{"formula": "CuNbO3", "sg": "R3c", "xc": "r2SCAN+U", "magnetic moment [μB per atom]": 0.00}
{"formula": "Cd3LiPd", "sg": "Cmcm", "xc": "DFT-r2SCAN", "magnetic moment [μB per atom]": 0.00}
{"formula": "As2LiPd2Sr(01-12) surface", "sg": "P-3m1", "xc": "DFT-r2SCAN", "adsorption energy of C by r2SCAN [eV]": 3.262, "adsorption energy of CH3 by r2SCAN [eV]": 0.62, "adsorption energy of C less that of CH3 by r2SCAN [eV]": 2.64}
{"formula": "thallium antimony ditelluride (TlSbTe2)", "sg": "R-3m", "case": "(10-14) face", "xc": "r2SCAN+rVV10", "ionization energy [eV]": 4.56}
{"formula": "NTi3Zn3", "sg": "Fd-3m", "xc": "r2SCAN+rVV10", "remark": "the magnetic order is undecided", "magnetic moment [μB per atom]": 0.00}
{"formula": "AlCNSi(10-11) surface", "sg": "P3m1", "xc": "DFT-r2SCAN", "remark": "may be polar", "surface energy [J/m²]": 3.26}
{"formula": "AlBe4Cu", "sg": "F-43m", "xc": "DFT-r2SCAN", "bulk modulus [GPa]": 132}
{"formula": "LiEuCu2P2", "sg": "P-3m1", "xc": "DFT-r2SCAN", "volume [Å³ per atom]": 15.6}